{"compound": "reaction AsHI⁺(g) → AsI⁺(g) + H(g)", "method": "ωB97M-V//ωB97X-D3(BJ)", "remark": "not checked against measurements", "dissociation energy at 0 K [eV]": 2.67}
{"compound": "gaseous CCl4", "system": "name: carbon tetrachloride", "method": "r2SCAN-D4//ωB97X-D3(BJ)", "remark": "not checked against measurements", "adiabatic ionization energy (the cation is in loosely held pieces) [eV]": 10.59, "adiabatic electron affinity (the anion is much stretched) [eV]": 1.36, "anion vertical detachment energy (the anion is much stretched) [eV]": 2.83}
{"compound": "tetragonal germanium dioxide", "system": "point defect Ru_Ge, ground-state configuration in each charge state", "method": "DFT (r2SCAN)", "remark": "the supercell may bias an open shell's anisotropy; not checked against measurements", "slope of the formation energy with tensile biaxial strain in the (001) plane (charge +1, Fermi level at the valence band top) [meV/%]": -70, "slope of the formation energy with tensile strain under uniaxial stress along [100] (charge +1, Fermi level at the valence band top) [meV/%]": -18}
{"compound": "Ru(cyclo[CH2CHCHCHCHCH])(CO)3 adsorbed on Ru(0001) precovered with 7.5 CO per nm²", "system": "supercell area of 1.59 nm²", "method": "optB88-vdW//rev-vdW-DF2", "remark": "the same calculation in rev-vdW-DF2 missed its lab check on clean surfaces", "formation energy (against Ru(s), CH4(g), H2O(g) and H2(g)) [eV]": 9.30}
{"compound": "the aqueous cleavage of the Si-Si bond of Si(SiH3)F2-SiH3 (a cluster model of silicon) by HF2⁻", "system": "3 further explicit waters, etchant at 1 mol/L, associative path", "method": "ωB97M-V/SMD//B3LYP-D4", "remark": "this method missed its lab check; in ωB97M-V/SMD it lies below a neighboring minimum, so is no barrier from that side", "Gibbs energy of the fourth transition state relative to the separated reactants (2 H transfers, 25 °C) [kJ/mol]": 18.8}
{"compound": "an adatom of P on free-standing monolayer 2H-MoSe2", "method": "hybrid DFT (HSE06)", "remark": "the same atoms are lower as another defect; such values missed their lab check", "transition level above valence band (+1/0) [eV]": 0.39, "transition level below conduction band (+1/0) [eV]": 1.59, "transition level relative to the vacuum level (+1/0) [eV]": -5.33, "transition level above valence band (0/-1) [eV]": 1.72, "transition level below conduction band (0/-1) [eV]": 0.26, "transition level relative to the vacuum level (0/-1) [eV]": -4.00}
{"compound": "rutile TiO2 with 2 V for Ti and 2 N for O in 8 formula units", "system": "lowest arrangement found, stress-free, space group P1, the ideal rutile cell's axes a ≤ b", "method": "r2SCAN+rVV10", "remark": "not checked against measurements; undoped rutile TiO2 comes out much too soft; includes local shifts around the defects", "mean polar displacement of Ti along a [Å]": 0.006, "mean polar displacement of Ti along b [Å]": 0.020, "mean polar displacement of Ti along c [Å]": 0.137}
{"compound": "ceria (CeO2)", "space_group": "Fm-3m", "system": "point defect Cu_i", "method": "r2SCAN with HSE06 band edges", "remark": "a lower state may be missing; less sure for a partly filled d or f shell; r2SCAN misplaces the host's 4f levels; the host's gap may be too narrow", "transition level above valence band (+3/+2) [eV]": 0.83, "transition level below conduction band (+3/+2) [eV]": 2.80, "transition level above valence band (+2/+1) [eV]": 1.41, "transition level below conduction band (+2/+1) [eV]": 2.22}
{"compound": "gaseous Mg(dmap)2", "system": "dmap: 1-dimethylamino-2-propoxo", "method": "PBE0-D3(BJ)", "dipole moment [D]": 4.11, "HOMO energy [eV]": -6.13, "calculated HOMO-LUMO gap [eV]": 5.74, "zero-point energy [kJ/mol]": 905.1, "standard entropy at 298 K [J/(mol K)]": 568, "harmonic wavenumber of the strongest infrared band [cm-1]": 3003}
{"compound": "reaction NH3* + O* → NH2* + OH* on Mo(110) precovered with 8.0 O per nm²", "system": "supercell area of 1.12 nm²", "method": "optB88-vdW//rev-vdW-DF2", "remark": "the same calculation in rev-vdW-DF2 missed its lab check on clean surfaces' barriers", "activation barrier from the separately adsorbed reactants [eV]": 1.11, "reverse activation barrier from the separately adsorbed products [eV]": 0.77, "energy of the transition state less that on the clean surface, both relative to the gas [eV]": 0.61}
{"compound": "SiO2", "system": "recoiling O atom, α-quartz structure, bonded to 2 Si, 180-atom cell at 0 K, kicked along [0.45 0.55 -1 -0.62], 48° from pointing at a bonded neighbour, on a line that passes 0.6 Å from the O atom 4.5 Å ahead, one trajectory after a recoil of 22.6 eV", "method": "HSE06 on r2SCAN geometries", "remark": "not checked against measurements", "energy stored in the relaxed damage [eV]": 7.85}
{"compound": "gas-phase dissociative ionization e⁻ + RhMeF2 → RhMeF + F⁺ + 2 e⁻", "method": "PBE0-D3(BJ)//ωB97X-D3(BJ)", "remark": "not checked against measurements", "thermochemical threshold energy at 0 K [eV]": 21.45}
{"compound": "H-terminated Si0.75Ge0.25(001)-(2×1) apart from the reaction site, pseudomorphically strained to Si (−1.0%)", "system": "reaction SiHCl3(g) → SiHCl2* + Cl* (dissociative adsorption) at the two atoms of one dimer (bare Ge and bare Ge), 2.36 nm² supercell", "method": "transition-state theory on HSE06-D3(BJ)//r2SCAN+rVV10", "remark": "r2SCAN+rVV10 missed its lab check on barriers; one random arrangement of the alloy", "log10 of the rate constant of crossing the barrier in s⁻¹ (from the adsorbed state, 800 °C)": 9.9, "log10 of the rate constant of crossing the barrier in s⁻¹ (from the adsorbed state, 1000 °C)": 10.2}
{"compound": "0.781 at.% Ga-substituted Si (Fd-3m, impurity density 3.9×10²⁰ cm⁻³)", "system": "without spin-orbit coupling, periodic arrangement of neutral dopant atoms, undoped bulk r2SCAN cell dimensions", "method": "DFT (r2SCAN)", "remark": "the same calculation in HSE06 missed its lab check", "optical effective mass (undoped host with as many holes in rigid bands) [m_e]": 0.343, "unscreened plasma energy (undoped host with as many holes in rigid bands) [eV]": 1.25}
{"compound": "barium–tantalum neutral-atom pair in isolation", "system": "lowest state identified, spin-unrestricted SCF", "method": "scalar-relativistic PBE0", "remark": "unlike r2SCAN's", "net number of unpaired spins (2 Å apart)": 1}
{"compound": "cubic platinum (Pt)", "space_group": "Fm-3m", "system": "freestanding 0.39-nm-thick (100)-oriented thin film, 2 ML, T = 300 K, I ∥ [001]", "method": "DFT (PBEsol)", "remark": "not checked against measurements", "ballistic conductance per width [G₀/nm]": 8.55, "ballistic conductance per cross-sectional area [×10¹⁵ S/m²]": 1.69, "ratio to the bulk's ballistic conductance per area": 0.773, "ratio to the bulk's conductivity (at the same constant relaxation time)": 0.578}